First-principles data

MgAg2GeSe4 in I-4
functional: PET-MAD-S 1.6 (machine-learned potential)
GH: 13.13 GPa
modulus of elasticity (Hill average): 36.06 GPa
stiffness matrix element C11: 59.25 GPa
stiffness matrix element C12: 42.89 GPa
stiffness matrix element C13: 41.37 GPa
stiffness matrix element C33: 55.17 GPa

ScZrPd₄Ga₂ in P-6m2
functional: MACE-MPA-0 (machine-learned potential)
GH: 43.30 GPa
modulus of elasticity (Hill average): 116.5 GPa
stiffness matrix element C11: 194.2 GPa
stiffness matrix element C12: 104.9 GPa
stiffness matrix element C13: 81.65 GPa
stiffness matrix element C33: 205.5 GPa